First-principles data

Task: estimate the r²SCAN result for the 121Sb Mössbauer spectrum of MnCo3Sb12 [No. 148].
Answer: average Mössbauer isomer shift (IS) referenced to InSb -0.79 mm/s